Q: What does DFT (r2SCAN) give for Ni₂ZnSi (#225)?
A: The volume per atom is 11.1 Å^3/atom.

Q: What does DFT (PBE) give for LaAgSb₂ (#129)?
A: The volume per atom is 26.9 Å^3/atom.